Calculated properties

crystal & space group & case & functional & remark & result \\
\hline
gas-phase reaction BCl$_3$ + (CH$_3$)$_3$CNH$_2$ → BCl$_2$NHC(CH$_3$)$_3$ + HCl & - & - & r2SCAN-D4//ωB97X-D3(BJ) & the same calculation in ωB97M-V missed its lab check on activation energies & enthalpic barrier at 298 K from infinitely separated reactants along the singlet reaction path -7.2 kJ/mol \\
gas-phase dissociation CoCp(thf) → CoCp + THF & - & thf: tetrahydrofuran & ωB97M-V//ωB97X-D3(BJ) & not checked against measurements & BDE(0 K) 1.05 eV \\
gaseous GaBr3(NHMe2) & - & name: tribromo(dimethylamine)gallium & G0W0@ωB97X-D3(BJ)//ωB97X-D3(BJ) & not checked against measurements & E$_B$ of occupied level 8 (numbered from the HOMO, degenerate levels grouped) 14.9 eV; E$_B$ of occupied level 9 (numbered from the HOMO, degenerate levels grouped) 15.4 eV; E$_B$ of occupied level 10 (numbered from the HOMO, degenerate levels grouped) 16.8 eV; E$_B$ of occupied level 11 (numbered from the HOMO, degenerate levels grouped) 17.6 eV; E$_B$ of occupied level 12 (numbered from the HOMO, degenerate levels grouped) 18.6 eV; E$_B$ of occupied level 13 (numbered from the HOMO, degenerate levels grouped) 22.7 eV \\
Al$_3$Os$_2$ & I4/mmm & - & PBEsol + non-self-consistent spin-orbit coupling on rescaled r2SCAN geometries & not checked against measurements & ballistic conductance per cross-sectional area of the bulk crystal for [1$\bar{1}$$\bar{1}$] transport at 300 K 0.288 ×10¹⁵ S/m² \\
ZnO (P63mc) with Pb on 2.78% of the Zn sites (1.2×10²¹ cm⁻³) & - & periodic array of neutral dopants, at the undoped r2SCAN lattice, no spin-orbit coupling & LAK on r2SCAN geometries & not checked against measurements; the conduction band edge is ill-defined & E(lowest split CBM level, doped) − E$_{CBM}$(undoped) -1.166 eV; spectral weight (split conduction band edge, lowest level) 35 %; energy of the second-lowest split conduction-band-edge level in the doped crystal relative to the undoped edge 0.515 eV; spectral weight carried by the second-lowest level arising from the conduction-band-edge splitting 62 % \\
reaction SiH$_2$I$_2$* → SiH$_2$I* + I* on Si-terminated IrSi(011) (axes b < a < c) precovered with 8.9 Cl per nm² & - & periodic surface cell of 1.57 square nanometres & optB88-vdW//rev-vdW-DF2 & the same calculation in rev-vdW-DF2 missed its lab check on clean surfaces' barriers; DFT didn't follow the whole path; it binds differently on the clean surface; the clean surface's value is doubtful & difference in gas-referenced transition-state energy between the covered and clean surfaces (covered − clean) 0.97 eV \\
α-cristobalite SiO2(101) with 4.9 single silanols per nm² & - & band of the O-H stretch of OH bonded to Si and Zr (one mode per cell) at the reacting site after the step Zr-O-H* + Hf(NMe2)4 → Zr-O-Hf(NMe2)3* + HNMe2 (earlier: ZrCl4 binds at O-H and loses Cl as HCl, then H2O replaces the grafted group's Cl with OH, releasing HCl (three times)), 1.6 nm² cell & r2SCAN+rVV10 & not checked against measurements; the product may have lower forms & per-cell infrared absorption intensity for light polarized normal to the surface 11 km/mol \\
HfSiO$_4$ & I4$_1$/amd & point defect $\mathrm{Sb_{Hf}}$, total magnetization (μB): 1 for q = -4, 0 for q = -5 & r2SCAN & one charge is never the lowest (negative U); it has rearranged away from the named sites; an unsure charge correction; such barriers missed their lab check, and real ones can be far lower & electron capture barrier E$_b$ (classical, CCD, initial charge state q = -4) 0.15 eV; Marcus barrier height for electron trapping at the defect with charge -4 0.15 eV \\
excess Rh atom in non-crystalline Si$_2$N$_2$O & - & in charge state 0, mean value across supercells & r2SCAN+rVV10 on r2SCAN geometries & not checked against measurements; a learned potential made the glass; the guest binds to a flaw of the glass in some cells; a lower path may be missing & migration energy barrier to a distance of 10 Å, referenced to the lowest site 2.41 eV \\
Re & P6$_3$/mmc & migration of the C interstitial, along the fastest diffusion direction, in the (001) plane & RPBE + harmonic transition-state theory on rescaled r2SCAN geometries and vibrations & the same calculation in r2SCAN missed its lab check on diffusivities & log₁₀ D (D in m²/s) at 100 °C -37.9; log₁₀ D (D in m²/s) at 400 °C -23.6; log₁₀ D (D in m²/s) at 800 °C -16.9; apparent activation energy of the diffusion coefficient at 400 °C 2.39 eV; common logarithm of the diffusion frequency factor D₀ in m²/s at 400 °C -5.7 \\
oxygen-deficient ZrO$_2$ in the antipolar Pbca phase, with 1.56% of oxygen sites empty and no charge compensation & - & in-plane lattice fixed to that of the (111)-oriented polar phase under +2% biaxial strain, own lowest-energy orientation, Zr$_{32}$O$_{63}$ supercell & HSE06 on r2SCAN+rVV10 geometries & not checked against measurements & highest occupied energy level vs. that of the ferroelectric Pca2_1 film, aligned on the anions -0.02 eV; conduction-band-minimum shift from the polar Pca21 film's value, anion-aligned -0.09 eV \\
surface reaction CH$_3$N(CH$_2$)CHCH(O)N(CH$_3$)CH$_3$_ads → CH$_3$N(CH)CHCH(O)N(CH$_3$)CH$_3$_ads + H_ads on single-crystal Co(0001) & - & - & optB88-vdW//rev-vdW-DF2 & not checked against measurements & reaction energy with each species adsorbed separately -0.19 eV \\
Ti$_3$SiC$_2$ & P6$_3$/mmc & vacancy-assisted Nb migration, substitutional on the Si site, paired with V_Si & RPBE on r2SCAN geometries & not checked against measurements; activation energies built on it missed their lab check & in-plane migration barrier, (001) plane 1.02 eV; peak energy of the highest impurity–vacancy exchange step, measured from the most strongly bound impurity–vacancy pair 1.02 eV \\
tetragonal (P42/nmc) HfO2 with Mg on 6.25% of the cation sites and compensating vacancies on 3.12% of the O sites & - & clamped to the polar phase's (111) plane at +2% biaxial strain, in its own lowest orientation, one quasi-random Hf30Mg2O62 cell & HSE06 on r2SCAN+rVV10 geometries & the same calculation in r2SCAN+rVV10 missed its lab check; the tetragonal cell is distorted, and is tetragonal only on average & relative energy (polar Pca2_1 film = 0) 2.9 meV per formula unit \\
surface reaction CH$_3$N(CH$_2$)CH$_2$_ads → CH$_2$N(CH$_2$)CH$_2$_ads + H_ads on single-crystal Pt(111) & - & - & optB88-vdW//rev-vdW-DF2 & the same calculation in rev-vdW-DF2 missed its lab check & energy barrier for the surface reaction from the adsorbed initial state 0.73 eV \\
an extra Au atom in fluorosilicate glass (SiOF) with 7% F & - & charge +1, Fermi level at mid-gap, mean over cells' lowest sites & r2SCAN & not checked against measurements; the glass is a bond-switching model & solution energy relative to bulk Au 3.11 eV; E$_{sol}$ vs. isolated Au atom -0.32 eV \\
SiHCl$_3$* scission to SiHCl$_2$* + Cl* on Si-terminated CoSi$_2$ (111) precovered by 4.0 C5H5 (Cp) nm⁻² & - & periodic surface cell of 1.49 square nanometres & RPBE//rev-vdW-DF2 & the layer has a lower arrangement that the search missed; the barrier may be too low, as DFT didn't follow the whole path & transition-state energy referenced to the vapor-phase reactant 2.58 eV \\
fluorinated monoclinic HfO2(-111), with 18.3 F per nm² & - & O atom (bonded to C, and to Hf of the surface) of intact adsorbed CF3COOH, coverage 0.76 per nm² & r2SCAN on r2SCAN+rVV10 geometries & the surface is metastable, as it has a lower form; a bond of the surface opens & ground-state partial charge on O from Bader analysis -1.23 e; net Bader charge of the core-ionized oxygen atom, core-hole charge included -0.71 e; Bader electron gain ΔN of the adsorbate in response to core ionization (overestimates the transferred charge) 0.14 \\
isolated Ir atom adsorbed at the B-type ledge of Os(0001) (triangular microfacet geometry) & - & - & RPBE & the same calculation in r2SCAN+rVV10 missed its lab check on barriers & diffusion barrier for hops on the terrace above the step 0.682 eV; diffusion barrier for hopping along the lower step edge 0.779 eV; interlayer hopping barrier E$_a$, upper step edge → lower terrace 0.265 eV; Schwoebel barrier for hopping over the step edge (descent saddle less terrace saddle) -0.470 eV \\
Rh(100) surface carrying 3.5 adsorbed nitrogen atoms per nm², with no termination before adsorption & - & in-plane supercell area: 1.15 nm2 & r2SCAN+rVV10 & from a provisional projection; its electronic state is in doubt & average ICOHP of the N-Rh bonds for added N coordinated to 4 Rh -3.65 eV; mean BO(N–Rh) by ICOBI, added N bonded to 4 Rh 0.55 \\
B-Nb$_2$O$_5$ & - & point defect $\mathrm{Pt_{Nb}}$ & DD-RSH-CAM & spin-orbit coupling matters here, and is left out; less sure for a partly filled d or f shell & (2+/0) charge transition level above the VBM 1.64 eV; (2+/0) charge transition level below the CBM 3.18 eV; (0/-) charge transition level above the VBM 2.24 eV; (0/-) charge transition level below the CBM 2.57 eV \\
Ta$_5$N$_6$ & P6$_3$/mcm & point defect $\mathrm{O_{i}}$, P_O$_2$ = 1 bar, solid solution only, compounds not considered & r2SCAN & not checked against measurements; the real crystal is probably full of vacancies, unlike this ideal one & log10 of the oxygen solubility (atoms per host atom) at 100 °C -14.8; log10 of the oxygen solubility (atoms per host atom) at 400 °C -10.5; log10 of the oxygen solubility (atoms per host atom) at 800 °C -8.4 \\
AlN & - & point defect $\mathrm{Pt_{Al}}$, charge state +1, 2 unpaired electrons, free-carrier scattering neglected, defect concentration 1 × 10²⁰ cm⁻³, directionally averaged & r2SCAN + T-matrix and Boltzmann transport & this method missed its lab check on dopants that give free carriers; the defect's scattering is probably a little low; leaves out scattering by the defect's spin or reorientation & relative reduction in κ$_{ph}$ (300 K) 69 %; additional thermal resistivity at 300 K 6.5 m K/kW \\
C-type Y$_2$O$_3$ & - & $\mathrm{Si_{Y}}$–$\mathrm{Ca_{Y}}$ center, charge -1, spin 1/2, on the Y site with 6 O at a mean 2.28 Å and the Y site with 6 O at a mean 2.28 Å, about C1 symmetry, nucleus: Si with 4 O at 1.66 to 1.70 Å, part of the defect, 3.75 Å from the atom with the most spin & PBEsol on HSE06 geometries & this charge is never the stable one & Voronoi spin population of the atom 0.005 electrons \\
non-crystalline In–Ga–Zn oxide with [In]:[Ga]:[Zn] = 1:1:2 & - & O atom (bonded to 1 Ga and 3 Zn; 3.71 Å from the defect) at an O vacancy with one H 4.8 Å away (charge -1; as H on metal; the missing O was bonded to 1 In and 2 Zn; the metals nearest to the vacant site are In at 1.4 Å, Zn at 2.0 Å, Zn at 2.5 Å, Zn at 3.1 Å and Zn at 3.3 Å) & HSE06 on r2SCAN geometries & such values missed their lab check; a learned potential made the glass; metals trap two of the electrons, and in HSE06 such forms are almost never as stable as charge +1 & ¹⁷O quadrupolar coupling constant C_Q -2.24 MHz \\
gas-phase dissociative ionization e⁻ + Sn(OEt)4 → Sn(OEt)3⁺ + OEt + 2 e⁻ & - & - & r2SCAN-D4//ωB97X-D3(BJ) & not checked against measurements; a structure keeps a stray imaginary mode & 0 K thermochemical threshold energy 10.11 eV \\
a-SiC:H (42 at.% H, Si$_{40}$C$_{44}$H$_{60}$) & - & reaction Si-Si + HBr → Si-Br + H-Si of one molecule with one Si-Si bond, at a single typical bond 2.39 Å long, where the attacked atom has 1 Si–H, 2 Si–C and 1 Si–Si bonds and the leaving atom has 2 Si–C and 2 Si–Si, its back-bonds at 95°, 115° and 130° to the reacting bond & r2SCAN+rVV10 & this method missed its lab check on reaction energies; the glass is a bond-switching model & Gibbs free energy of reaction at 25 °C with each gas at 1 bar 1.73 eV; Gibbs free energy of reaction at 400 °C with each gas at 1 bar 2.35 eV; Gibbs free energy of reaction at 900 °C with each gas at 1 bar 3.14 eV \\
Br diffusion along the coincidence interface of Rh(111) with Al-terminated α-Al2O3(0001) & - & matched at 3:1 surface cells, rotated by 30°, Al2O3 strained by -2.2% and -2.2% & r2SCAN & this method missed its lab check; an idealized interface; the cell's two interfaces act on each other across the thin layer & [$\bar{1}$01] diffusion activation energy, migration plus any defect formation 2.11 eV; [1$\bar{2}$1] diffusion activation energy, migration plus any defect formation 2.11 eV; activation energy difference relative to bulk diffusion, along the easiest direction -0.78 eV; E$_a$,gb(min) − E$_a$,bulk + ΔE$_{seg}$ -2.44 eV \\
amorphous InGaO_x (In/Ga = 1/1) & - & O atom (bonded to 1 In and 2 Ga at 1.85 to 2.16 Å), defect-free, melt-quenched sample 8 & HSE06 on r2SCAN geometries & such values missed their lab check; a learned potential made the glass; the sign means little, as η is near 1 & ¹⁷O quadrupolar coupling constant C_Q 4.84 MHz \\
the third transition state in the aqueous oxidation of the Ge-Si bond of GeH(SiH3)(OH)-SiH3 (a cluster model of SiGe) by H2O2 with HCl & - & 3 further explicit waters, etchant at 1 mol/L, its parts already together, multistep oxidation; at this point: Ge-O forms, O-O breaks and H transfer & B3LYP-D4/C-PCM & - & Ge-Si bond distance (bond to the leaving group) 3.042 Å; imag. freq. (abs. value) 58 1/cm; forming Ge–O bond distance 2.796 Å; ∠(incoming group···central atom–leaving group) 34 ° \\
O vacancy near the interface of HfO2/SiO2 on Si(001) (model 2) & - & d = 1.0 Å into a-SiO$_2$ from the second SiO$_2$–HfO$_2$ interface (#3), 2 Si nearest neighbours & HSE06 & one site in one model; shallow levels aren't counted & equilibrium charge state for any Fermi level position in the Si gap 0.00 e \\
third intermediate in the aqueous cleavage of the Si-Si bond of SiF3-SiH3 (a cluster model of silicon) by F⁻ with NH4⁺ & - & 3 further explicit waters, etchant at 1 mol/L, its parts already together, associative path; at this point: with the bond broken and a new group on the center & B3LYP-D4/C-PCM & - & interatomic distance r(Si-Si) for the bond to the departing group 6.039 Å; interatomic distance between Si and O in the new bond 1.705 Å; angle of the new bond relative to the bond to the leaving group 9 ° \\